Computed values

Formula	Space group	System	Theory	Strain energy at 15% tensile strain [meV/atom]	Strain energy at 17.5% tensile strain [meV/atom]	Strain energy at 20% tensile strain [meV/atom]	Strain energy at 22.5% tensile strain [meV/atom]
elemental silicon	Fd-3m, #227	ordered alloy with Sn on 1 of 32 Si sites, neutral Si31Sn supercell, space group I-43m, uniaxial tension along [111], all other stress components relaxed	r²SCAN	218.4	281.1	344.2	396.8